Ni3S2 (R32) by DFT-r2SCAN → calculated density 6.07 g/cm^3, energy above the lowest-energy combination of other phases -43 meV/atom, cohesive energy Ec 4.41 eV atom⁻¹, DOS at EF 0.40 per eV per atom [observed: density = 5.82 g/cm³ (heazlewoodite), cohesive energy = 4.3 eV per atom]
CoLa2CaO6 (R-3) by r²SCAN+U → calculated density 6.13 g/cm^3, energy above the lowest-energy combination of other phases 43 meV/atom